According to DFT (PBEsol), B diffusion along the (21-31) twin boundary in hcp Ru (remark: the same calculation in r2SCAN missed its lab check) has an interstitial B migration energy along [-12-1-3] of 1.13 eV and a migration barrier of the interstitial B (in the plane, perpendicular to [-12-1-3]) of 2.50 eV. According to RPBE, B diffusion along the Σ17 (530)[001] symmetric tilt grain boundary in bcc Mo (remark: the same calculation in r2SCAN missed its lab check) has an interstitial B migration energy along [001] of 2.37 eV and an interstitial B migration energy along [3-50] of 2.44 eV.